r2SCAN run on HfNiZn5 in P4/mmm, (112) surface, ending in 2 Zn over HfNiZn finished: work function Φ = 4.13 eV
r2SCAN run on hexagonal Ba3Al5(10-11) surface in P63/mmc, terminated by half a layer of Ba over Ba and Al finished: work function Φ = 2.32 eV
r2SCAN+rVV10 run on anti-Th3P4-type La4Sb3(211) surface, terminated by La over Sb finished: work function Φ = 2.11 eV
r2SCAN run on RhTe in P63/mmc, (10-11) surface, ending in half a plane of Rh over Te finished: work function Φ = 4.66 eV
r2SCAN run on Zr6NiAl2 in P-62m, (11-20) surface, ending in 2 Zr over NiAl2 finished: work function Φ = 3.49 eV
r2SCAN run on Ni4Ge3Si in Pm, (001) surface, ending in Ge over Ni, Ni and Ge finished: work function Φ = 4.54 eV
r2SCAN run on rhombohedral CoNiSi4(0001) surface in R-3m, terminated by Si over Co finished: work function Φ = 5.20 eV
r2SCAN run on orthorhombic La2Ni2Zn(011) surface in Immm, terminated by La over Ni finished: work function Φ = 2.45 eV
r2SCAN+rVV10 run on orthorhombic Sc4Bi3Te(110) surface in Cmmm, terminated by half a layer of BiTe over 2 Sc finished: work function Φ = 4.57 eV
r2SCAN run on tetragonal Au2AgAl(001) surface in P4/mmm, terminated by half a layer of Ag over Au finished: work function Φ = 3.93 eV
r2SCAN run on monoclinic Ti3TaO8(001) surface in P2, terminated by 2 O over Ti and Ta finished: work function Φ = 4.18 eV
r2SCAN run on Ba4TiRu3O12 in R-3m, (01-12) surface, ending in BaO2 over O finished: work function Φ = 3.71 eV